Within r2SCAN+D3(BJ), C₆H₆O₇ [P2₁2₁2₁] (at a pressure of 0.5 GPa) (remark: doubtful) is found to have a directionally averaged hole effective mass (harmonic mean) of 7.510 m0.